Simulation summary

hexagonal Co1 Sn1 Zn2 (P63/mmc, #194)
functional: GGA-PBEsol
ρ_calc: 8.339 g/cm^3
average nearest-neighbour interatomic distance: 2.465 Å
a-axis lattice constant: 4.225 Å
cell parameter along the c axis: 7.943 Å
average of the 11 shortest interatomic distances from the Zn site: 2.772 Å